transition-state theory on ωB97M(2)//PBE0-D3(BJ) run on gas-phase reaction PdCp(allyl) + HF → PdCpF + propene (remark: not checked against measurements; the saddle lies below the separated products; a ground state's spin is unsure; the products need a change of spin; the barrier from the reactants' complex may be much higher) finished: log10 of the rate per molecule in s⁻¹ under 100 Pa of the co-reactant (200 °C) = -7.9, log10 of the rate per molecule in s⁻¹ under 100 Pa of the co-reactant (300 °C) = -6.0, log10 of the rate per molecule in s⁻¹ under 100 Pa of the co-reactant (400 °C) = -4.7
transition-state theory on PBE0-D3(BJ) run on gas-phase reaction CuCp2 + H2O → CuCp(OH) + CpH (remark: not checked against measurements; the saddle lies below the separated products; the barrier from the reactants' complex may be much higher) finished: log10 of the rate per molecule in s⁻¹ under 100 Pa of the co-reactant (200 °C) = -2.4, log10 of the rate per molecule in s⁻¹ under 100 Pa of the co-reactant (300 °C) = -1.6, log10 of the rate per molecule in s⁻¹ under 100 Pa of the co-reactant (400 °C) = -1.0
transition-state theory on r²SCAN-D4//PBE0-D3(BJ) run on gas-phase reaction MoCl5 + SiH4 → MoHCl4 + SiH3Cl (remark: not checked against measurements) finished: log10 of the rate per molecule in s⁻¹ under 100 Pa of the co-reactant (200 °C) = -3.7, log10 of the rate per molecule in s⁻¹ under 100 Pa of the co-reactant (300 °C) = -2.6, log10 of the rate per molecule in s⁻¹ under 100 Pa of the co-reactant (400 °C) = -1.8
transition-state theory on CCSD(T)//PBE0-D3(BJ) run on the gas-phase reaction SiMe3(OEt) + H2O → SiMe3(OH) + EtOH (remark: not checked against measurements; the barrier from the reactants' complex may be much higher) finished: log10 of the rate per molecule in s⁻¹ under 100 Pa of the co-reactant (200 °C) = -12.3, log10 of the rate per molecule in s⁻¹ under 100 Pa of the co-reactant (300 °C) = -9.8, log10 of the rate per molecule in s⁻¹ under 100 Pa of the co-reactant (400 °C) = -8.1
transition-state theory on ωB97M-V//PBE0-D3(BJ) run on the gas-phase reaction SiMe(NMe2)3 + NH3 → SiMe(NH2)(NMe2)2 + HNMe2 (remark: not checked against measurements; the barrier from the reactants' complex may be much higher) finished: log10 of the rate per molecule in s⁻¹ under 100 Pa of the co-reactant (200 °C) = -15.6, log10 of the rate per molecule in s⁻¹ under 100 Pa of the co-reactant (300 °C) = -12.5, log10 of the rate per molecule in s⁻¹ under 100 Pa of the co-reactant (400 °C) = -10.3
transition-state theory on ωB97M(2)//PBE0-D3(BJ) run on the gas-phase reaction ZnI2 + HF → ZnFI + HI (remark: not checked against measurements; the saddle lies below the separated products; the barrier from the reactants' complex may be much higher) finished: log10 of the rate per molecule in s⁻¹ under 100 Pa of the co-reactant (200 °C) = -3.1, log10 of the rate per molecule in s⁻¹ under 100 Pa of the co-reactant (300 °C) = -1.8, log10 of the rate per molecule in s⁻¹ under 100 Pa of the co-reactant (400 °C) = -0.9
transition-state theory on r²SCAN-D4//PBE0-D3(BJ) run on gas-phase reaction La(OiPr)3 + H2O → La(OH)(OiPr)2 + iPrOH (remark: not checked against measurements; the saddle lies below the separated products; the reactants first form a complex; the barrier from the reactants' complex may be much higher; at the collision or kT/h limit) finished: log10 of the rate per molecule in s⁻¹ under 100 Pa of the co-reactant (400 °C) = 6.9
transition-state theory on CCSD(T)//PBE0-D3(BJ) run on gas-phase reaction PH2(tBu) + H2O → PH(tBu)(OH) + H2 (remark: not checked against measurements; the barrier from the reactants' complex may be much higher) finished: log10 of the rate per molecule in s⁻¹ under 100 Pa of the co-reactant (200 °C) = -27.4, log10 of the rate per molecule in s⁻¹ under 100 Pa of the co-reactant (300 °C) = -22.2, log10 of the rate per molecule in s⁻¹ under 100 Pa of the co-reactant (400 °C) = -18.6
transition-state theory on r²SCAN-D4//PBE0-D3(BJ) run on gas-phase reaction Nb(OEt)5 + H2 → NbH(OEt)4 + EtOH (remark: not checked against measurements; the saddle lies below the separated products) finished: log10 of the rate per molecule in s⁻¹ under 100 Pa of the co-reactant (200 °C) = -7.9, log10 of the rate per molecule in s⁻¹ under 100 Pa of the co-reactant (300 °C) = -5.9, log10 of the rate per molecule in s⁻¹ under 100 Pa of the co-reactant (400 °C) = -4.5
transition-state theory on PBE0-D3(BJ) run on the gas-phase reaction Mo(NtBu)2(NMe2)2 + HF → Mo(NtBu)2F(NMe2) + HNMe2 (remark: not checked against measurements; the reactants first form a complex; the barrier from the reactants' complex may be much higher) finished: log10 of the rate per molecule in s⁻¹ under 100 Pa of the co-reactant (200 °C) = 4.8, log10 of the rate per molecule in s⁻¹ under 100 Pa of the co-reactant (300 °C) = 4.4, log10 of the rate per molecule in s⁻¹ under 100 Pa of the co-reactant (400 °C) = 4.1
transition-state theory on r²SCAN-D4//PBE0-D3(BJ) run on gas-phase reaction Rh(acac)3 + H2O → Rh(OH)(acac)2 + Hacac, acac: acetylacetonato (remark: not checked against measurements; the saddle lies below the separated products; a lower saddle may have been missed; the barrier from the reactants' complex may be much higher) finished: log10 of the rate per molecule in s⁻¹ under 100 Pa of the co-reactant (200 °C) = -8.6, log10 of the rate per molecule in s⁻¹ under 100 Pa of the co-reactant (300 °C) = -6.6, log10 of the rate per molecule in s⁻¹ under 100 Pa of the co-reactant (400 °C) = -5.1
transition-state theory on r²SCAN-D4//PBE0-D3(BJ) run on gas-phase reaction SiH3(NsBu2) + HF → SiH2F(NsBu2) + H2 (remark: not checked against measurements; the barrier from the reactants' complex may be much higher) finished: log10 of the rate per molecule in s⁻¹ under 100 Pa of the co-reactant (200 °C) = -7.9, log10 of the rate per molecule in s⁻¹ under 100 Pa of the co-reactant (300 °C) = -6.1, log10 of the rate per molecule in s⁻¹ under 100 Pa of the co-reactant (400 °C) = -4.9
transition-state theory on ωB97M(2)//PBE0-D3(BJ) run on the gas-phase reaction MoO2(iPr-amd)2 + H2 → MoO2H(iPr-amd) + HiPr-amd, iPr-amd: N,N'-diisopropylacetamidinato (remark: not checked against measurements) finished: log10 of the rate per molecule in s⁻¹ under 100 Pa of the co-reactant (200 °C) = -12.5, log10 of the rate per molecule in s⁻¹ under 100 Pa of the co-reactant (300 °C) = -9.8, log10 of the rate per molecule in s⁻¹ under 100 Pa of the co-reactant (400 °C) = -7.8
transition-state theory on CCSD(T)//PBE0-D3(BJ) run on gas-phase reaction MoO2I2 + SiH4 → MoO2HI + SiH3I (remark: not checked against measurements) finished: log10 of the rate per molecule in s⁻¹ under 100 Pa of the co-reactant (200 °C) = -9.7, log10 of the rate per molecule in s⁻¹ under 100 Pa of the co-reactant (300 °C) = -7.5, log10 of the rate per molecule in s⁻¹ under 100 Pa of the co-reactant (400 °C) = -5.9
transition-state theory on CCSD(T)//PBE0-D3(BJ) run on gas-phase reaction SiMe3Cl + H2O → SiMe3(OH) + HCl (remark: not checked against measurements; the barrier from the reactants' complex may be much higher) finished: log10 of the rate per molecule in s⁻¹ under 100 Pa of the co-reactant (200 °C) = -9.7, log10 of the rate per molecule in s⁻¹ under 100 Pa of the co-reactant (300 °C) = -7.5, log10 of the rate per molecule in s⁻¹ under 100 Pa of the co-reactant (400 °C) = -6.0
transition-state theory on ωB97M(2)//PBE0-D3(BJ) run on the gas-phase reaction TaCl5 + SiH4 → TaHCl4 + SiH3Cl (remark: not checked against measurements) finished: log10 of the rate per molecule in s⁻¹ under 100 Pa of the co-reactant (200 °C) = -5.3, log10 of the rate per molecule in s⁻¹ under 100 Pa of the co-reactant (300 °C) = -3.8, log10 of the rate per molecule in s⁻¹ under 100 Pa of the co-reactant (400 °C) = -2.8
transition-state theory on ωB97M-V//PBE0-D3(BJ) run on gas-phase reaction Sb(SiMe3)3 + HF → Sb(SiMe3)2F + SiHMe3 (remark: not checked against measurements; the barrier from the reactants' complex may be much higher) finished: log10 of the rate per molecule in s⁻¹ under 100 Pa of the co-reactant (200 °C) = -17.6, log10 of the rate per molecule in s⁻¹ under 100 Pa of the co-reactant (300 °C) = -13.9, log10 of the rate per molecule in s⁻¹ under 100 Pa of the co-reactant (400 °C) = -11.3
transition-state theory on r²SCAN-D4//PBE0-D3(BJ) run on the gas-phase reaction Ta(NtBu)(NEt2)3 + NH3 → Ta(NtBu)(NH2)(NEt2)2 + HNEt2 (remark: not checked against measurements; the barrier from the reactants' complex may be much higher) finished: log10 of the rate per molecule in s⁻¹ under 100 Pa of the co-reactant (200 °C) = -2.0, log10 of the rate per molecule in s⁻¹ under 100 Pa of the co-reactant (300 °C) = -1.4, log10 of the rate per molecule in s⁻¹ under 100 Pa of the co-reactant (400 °C) = -0.9
transition-state theory on ωB97M-V//PBE0-D3(BJ) run on gas-phase reaction AlH3 + H2O → AlH2(OH) + H2 (remark: not checked against measurements; the reactants first form a complex; the barrier from the reactants' complex may be much higher) finished: log10 of the rate per molecule in s⁻¹ under 100 Pa of the co-reactant (200 °C) = 5.7, log10 of the rate per molecule in s⁻¹ under 100 Pa of the co-reactant (300 °C) = 5.3, log10 of the rate per molecule in s⁻¹ under 100 Pa of the co-reactant (400 °C) = 5.1
transition-state theory on ωB97M(2)//PBE0-D3(BJ) run on gas-phase reaction TiCl4 + H2O → TiCl3(OH) + HCl (remark: not checked against measurements; the barrier from the reactants' complex may be much higher) finished: log10 of the rate per molecule in s⁻¹ under 100 Pa of the co-reactant (200 °C) = -1.9, log10 of the rate per molecule in s⁻¹ under 100 Pa of the co-reactant (300 °C) = -1.0, log10 of the rate per molecule in s⁻¹ under 100 Pa of the co-reactant (400 °C) = -0.3
transition-state theory on PBE0-D3(BJ)//ωB97M-V run on the gas-phase reaction Ir(iPr-amd)(chd) + NH3 → Ir(NH2)(chd) + HiPr-amd, chd: 1,3-cyclohexadiene, iPr-amd: N,N'-diisopropylacetamidinato (remark: not checked against measurements; the saddle lies below the separated products; the barrier from the reactants' complex may be much higher) finished: log10 of the rate per molecule in s⁻¹ under 100 Pa of the co-reactant (200 °C) = -1.6, log10 of the rate per molecule in s⁻¹ under 100 Pa of the co-reactant (300 °C) = -1.0, log10 of the rate per molecule in s⁻¹ under 100 Pa of the co-reactant (400 °C) = -0.6
transition-state theory on r²SCAN-D4//PBE0-D3(BJ) run on gas-phase reaction BEt3 + H2S → BEt2(SH) + C2H6 (remark: not checked against measurements; the barrier from the reactants' complex may be much higher) finished: log10 of the rate per molecule in s⁻¹ under 100 Pa of the co-reactant (200 °C) = -5.3, log10 of the rate per molecule in s⁻¹ under 100 Pa of the co-reactant (300 °C) = -4.0, log10 of the rate per molecule in s⁻¹ under 100 Pa of the co-reactant (400 °C) = -3.0
transition-state theory on r²SCAN-D4//PBE0-D3(BJ) run on gas-phase reaction In(NMe2)3 + H2O → In(NMe2)2(OH) + HNMe2 (remark: not checked against measurements; the saddle lies below the separated products; the reactants first form a complex; the barrier from the reactants' complex may be much higher; at the collision or kT/h limit) finished: log10 of the rate per molecule in s⁻¹ under 100 Pa of the co-reactant (200 °C) = 7.0, log10 of the rate per molecule in s⁻¹ under 100 Pa of the co-reactant (300 °C) = 6.9
transition-state theory on ωB97M(2)//PBE0-D3(BJ) run on gas-phase reaction Co(iPr-amd)2 + NH3 → Co(NH2)(iPr-amd) + HiPr-amd, iPr-amd: N,N'-diisopropylacetamidinato (remark: not checked against measurements; the saddle lies below the separated products; the reactants first form a complex; the barrier from the reactants' complex may be much higher) finished: log10 of the rate per molecule in s⁻¹ under 100 Pa of the co-reactant (200 °C) = -1.3, log10 of the rate per molecule in s⁻¹ under 100 Pa of the co-reactant (300 °C) = 0.8, log10 of the rate per molecule in s⁻¹ under 100 Pa of the co-reactant (400 °C) = 1.8